compound, space group, system, theory, relative energy taking the Pm atomic ordering with 42% unlike-species pairs as zero [meV atom⁻¹]
Mg3Zn5O8, "Pm, monoclinic", "Pm configuration, 54% heteroatomic pairs", PBEsol, -1.498